Simulation summary

MgSb2O6 (P42/mnm); r²SCAN shifted to the HSE06 gap; energy at which direct absorption first reaches 1 per micrometre: 3.97 eV; calculated absorption onset relative to the band gap: 0.77 eV; energy at which direct absorption first reaches 10 per micrometre: 5.08 eV; direct absorption coefficient at 589 nm: 0.00 per μm; ideal solar cell efficiency for a 0.5 μm thick absorber with direct absorption only: 0.1 %
Ba2CoRuO6 (Cm); r²SCAN+U shifted to the HSE06 gap; refractive index at 589 nm for light polarized along b: 2.77; index of refraction at 12° to the a-axis for a wavelength of 589 nm: 2.96; n at 589 nm along the indicatrix axis 13° from the crystallographic c axis: 3.21
TlAgGeSe3 (P21/m); r²SCAN+rVV10; calculated bandgap energy: 0.41 eV
Pd8Bi2P (Immm); r²SCAN; average volume per atom: 16.9 A^3/atom
Ti2CdC MAX phase; r²SCAN; average volume per atom: 14.9 A^3/atom
MgIrGa3 (P21/m); r²SCAN; unscreened Drude ħω_p: 4.33 eV; minimum unscreened plasma energy over polarizations: 3.63 eV; lowest bulk plasmon energy: 15.82 eV; plasmonic figure of merit −ε′/ε″ at 633 nm: 0.13; opaque-surface solar absorptance α_sol: 39 %; T_lum (film thickness 10 nm): 20 %
tin(IV) sulfite (Sn(SO3)2) (P21/c); r²SCAN; distance to the convex hull: 53 meV/atom; cohesive energy: 4.25 eV/atom; density: 3.59 g/cm3; ΔE_f with SOC: -1.333 eV/atom
Zr3Mn2Au (P4/mmm); r²SCAN; site-projected magnetic moment of Mn: 3.72 Bohr magnetons
K2Y2UTe6 (C2/m); r²SCAN+rVV10; K 3p electron count per atom (filled states): 6.0; VBM-referenced center of mass of the occupied K 3p partial DOS: -13.86 eV; Y 4d electron count per atom (filled states): 1.8; U 6d electron count per atom (filled states): 2.4; U 5f electron count per atom (filled states): 2.9; VBM-referenced center of mass of the occupied U 5f partial DOS: -0.48 eV
MgTaCoRu (F-43m); r²SCAN; ε_1 at 633 nm: 9.1; imaginary part of the dielectric function at 633 nm: 24
Rb2CeAcTe4 (P2/m); HSE; calculated bandgap energy: 2.38 eV
B2 TiRh (Pm-3m); r²SCAN; unscreened Drude ħω_p: 6.21 eV; lowest bulk plasmon energy: 10.81 eV; opaque-surface solar absorptance α_sol: 44 %; T_lum (film thickness 10 nm): 32 %; average interband contribution to Im(ε) in the 800–2500 nm range: 15
ScGa6Al (P4/mmm); r²SCAN; R(450 nm): 80 %; R(550 nm): 81 %; R(633 nm): 81 %; R(650 nm): 81 %
Ca2Au2Pb (P4/mbm); r²SCAN; ρλ figure of merit along the worst transport axis: 20.2 ×10⁻¹⁶ Ω m²
HfTi4N4 (I4/m); r²SCAN; density of electronic states at ε_F: 0.48 per eV per atom
C16H16O2 (P21/c); r²SCAN+rVV10 shifted to the HSE06 gap; index of refraction at 15° to the a-axis for a wavelength of 589 nm: 2.85; n at 589 nm along the indicatrix axis 42° from the crystallographic c axis: 2.05; refractive index at 589 nm for light polarized along b: 2.32